Computed values

[HSE06+D3(BJ)//r2SCAN+rVV10] single Mg adatom on bare α-quartz SiO2(0001), closed by siloxane bridges (remark: the same calculation in r2SCAN+rVV10 missed its lab check on metal adatoms): adatom adsorption energy, E_ads = E(slab+atom) − E(slab) − E(atom) = -0.256 eV